When a Ti atom (bonded to 5 N at 2.05 to 2.19 Å and 1 O at 2.17 Å; bonded to the added O; 4.2 Å into the electrode from the electrode's outer plane) at O on N's site (4.2 Å into the electrode from the electrode's outer plane) in a stack of amorphous SiO2 between TiN(001) electrodes with 1.7 more O per nm² is calculated with PBEsol ΔSCF on r²SCAN geometries (remark: atoms' shifts narrowly missed their lab check; one small model of the interface), the Fermi-level-referenced Ti 2p3/2 binding energy (calibrated with one measured line) is 455.44 eV, the Ti 2p core-level shift relative to the mean binding energy inside the defect-free electrode is -0.11 eV, the Ti 2p ΔBE (initial-state part, ref. mean BE inside the electrode without the defect) is -0.03 eV and the core-hole relaxation part of the Ti 2p chemical shift with respect to the average line inside the electrode in the pristine structure is -0.08 eV.
When a surface Ti atom (bonded to 5 N, and to Si of the adsorbate; level with the adsorbate-free surface's top heavy atom) beside the adsorbed product of the step Si2H6 → SiH3* + SiH3* on bare TiN(100) (coverage 0.86 per nm²) is calculated with RPBE ΔSCF on r²SCAN+rVV10 geometries (remark: its lab check passed, but had no case like this; its calibration, in a metal, may not carry over; the product may have lower forms), the Ti 2p3/2 BE (vs. E$_{F}$, one-point calibration to experiment) is 454.67 eV.
We ran HSE06 ΔSCF on r²SCAN+rVV10 geometries on a surface Ti atom (bonded to 5 O, and to Cl of the adsorbate; 0.8 Å below the adsorbate-free surface's top heavy atom) beside intact adsorbed Si2Cl6 on clean anatase-TiO$_{2}$(101) slab (adsorption density 0.86 nm⁻²) (remark: its lab check passed, but had no case like this; its calibration, in a metal, may not carry over; at best metastable, as a reacted form is lower; less sure for a transition metal in a compound) and found that its binding energy E$_{b}$ of the titanium 2p3/2 level with respect to the vacuum level of the surface without adsorbates (calibrated to one measured line) is 463.52 eV.
When a Ti atom (bonded to 5 N at 1.98 to 2.17 Å and 1 F at 2.03 Å; bonded to the added F; in the electrode's outer plane) at interstitial F (1.7 Å into the amorphous HfO2 from the electrode's outer plane) in a stack of TiN(001)/a-HfO$_{2}$/TiN(001) MIM structure is calculated with PBEsol ΔSCF on r²SCAN geometries (remark: atoms' shifts narrowly missed their lab check; one small model of the interface; the stack has a lower, rebuilt form; includes a wider rearrangement of the stack; atoms move off their sites), the Fermi-level-referenced Ti 2p3/2 binding energy (calibrated with one measured line) is 455.52 eV, the Ti 2p core-level shift relative to the mean binding energy inside the defect-free electrode is -0.09 eV, the Ti 2p ΔBE (initial-state part, ref. mean BE inside the electrode without the defect) is -0.12 eV and the core-hole relaxation part of the Ti 2p chemical shift with respect to the average line inside the electrode in the pristine structure is 0.03 eV.
When a surface Ti atom (bonded to 8 Si, and to N of the adsorbate; 0.2 Å above the adsorbate-free surface's top heavy atom; one of 2 alike) beside intact adsorbed Hf(NEtMe)4 on pristine (001) facet of C54-type TiSi$_{2}$ (adsorption density 0.64 nm⁻²) is calculated with r²SCAN ΔSCF on r²SCAN+rVV10 geometries (remark: its lab check passed, but had no case like this; the thin slab distorts; the surface is metastable, as it has a lower form; its calibration, in a metal, may not carry over), the Ti 2p3/2 BE (vs. E$_{F}$, one-point calibration to experiment) is 454.21 eV.
We ran HSE06 ΔSCF on r²SCAN+rVV10 geometries on a Ti atom (in C6H18N3Ti; bonded to 3 N, and to Ge of the surface) of the adsorbed product of the step Ge-H* + Ti(NMe2)4 → Ge-Ti(NMe2)3* + HNMe2 on H–Ge(100)(2×1) with one Ge–H bond per dimer atom (adsorption density 0.78 nm⁻²) (remark: its lab check passed, but had no case like this; its calibration, in a metal, may not carry over; the product may have lower forms; less sure, as electrons probably drifted into a level that the hole pulls down; less sure for a transition metal in a compound) and found that its binding energy E$_{b}$ of the titanium 2p3/2 level with respect to the vacuum level of the surface without adsorbates (calibrated to one measured line) is 460.01 eV.
When a Ti atom (bonded to 1 O at 1.98 Å and 5 N at 2.03 to 2.18 Å; 2.9 Å from the defect's centre; in the electrode's outer plane) at N on O's site (0.7 Å outside the electrode's outer plane) in a stack of monoclinic ZrO2(010) between TiN(001) electrodes with 5.5 more O per nm² is calculated with r²SCAN ΔSCF (remark: atoms' shifts narrowly missed their lab check; one small model of the interface; includes a wider rearrangement of the stack; atoms move off their sites), the Fermi-level-referenced Ti 2p3/2 binding energy (calibrated with one measured line) is 455.86 eV and the Ti 2p core-level shift relative to the mean binding energy inside the defect-free electrode is 0.81 eV.
When a Ti atom (in C6H18N3Ti; bonded to 3 N, and to O of the surface) of the adsorbed product of the step O-H* + Ti(NMe2)4 → O-Ti(NMe2)3* + HNMe2 on hydroxylated bixbyite Y2O3(111), with 3.1 bridging OH per nm² (coverage 0.52 per nm²) is calculated with HSE06 ΔSCF on r²SCAN+rVV10 geometries (remark: its lab check passed, but had no case like this; its calibration, in a metal, may not carry over; the product may have lower forms; less sure, as electrons probably drifted into a level that the hole pulls down; less sure for a transition metal in a compound), the binding energy E$_{b}$ of the titanium 2p3/2 level with respect to the vacuum level of the surface without adsorbates (calibrated to one measured line) is 460.26 eV.
When a Ti atom (in C8H25N4Ti; bonded to 4 N, and to O of the surface) of reacted Ti(NMe2)4 (turned into C8H25N4Ti (with H from the slab, on O)) on β-Si$_{3}$N$_{4}$(0001) surface with 6.0 OH and 6.0 NH groups per nm² (adsorption density 0.67 nm⁻²) is calculated with HSE06 ΔSCF on r²SCAN+rVV10 geometries (remark: its lab check passed, but had no case like this; the surface is metastable, as it has a lower form; its calibration, in a metal, may not carry over; other products may be lower; less sure for a transition metal in a compound), the binding energy E$_{b}$ of the titanium 2p3/2 level with respect to the vacuum level of the surface without adsorbates (calibrated to one measured line) is 461.24 eV.
When a Ti atom (bonded to 4 O) of intact adsorbed Ti(OiPr)4 on bare Ir(111) surface (adsorption density 0.63 nm⁻²) is calculated with PBEsol ΔSCF on r²SCAN+rVV10 geometries (remark: its lab check passed, but had no case like this; its calibration, in a metal, may not carry over; less sure for a transition metal in a compound), the Ti 2p3/2 BE (vs. E$_{F}$, one-point calibration to experiment) is 455.97 eV.
We ran HSE06 ΔSCF on r²SCAN+rVV10 geometries on a Ti atom (bonded to 4 Br, and to O of the surface) of intact adsorbed TiBr4 on (101) surface of α-cristobalite SiO$_{2}$ bearing 2.4 trimethylsiloxy and 2.4 OH groups per square nanometer (adsorption density 0.61 nm⁻²) (remark: its lab check passed, but had no case like this; one of several forms of this termination; its calibration, in a metal, may not carry over; less sure, as electrons probably drifted into a level that the hole pulls down; less sure for a transition metal in a compound) and found that its binding energy E$_{b}$ of the titanium 2p3/2 level with respect to the vacuum level of the surface without adsorbates (calibrated to one measured line) is 462.67 eV.
We ran PBEsol ΔSCF on r²SCAN+rVV10 geometries on a Ti atom (bonded to 4 I, and to O of the surface) of intact adsorbed TiI4 on Si(100)-(2×1) with every dimer capped by one OH and one H, the OH groups aligned on one side of the row (adsorption density 0.85 nm⁻²) (remark: its lab check passed, but had no case like this; the surface is metastable, as it has a lower form; its calibration, in a metal, may not carry over; less sure, as electrons probably drifted into a level that the hole pulls down; less sure for a transition metal in a compound) and found that its binding energy E$_{b}$ of the titanium 2p3/2 level with respect to the vacuum level of the surface without adsorbates (calibrated to one measured line) is 460.61 eV.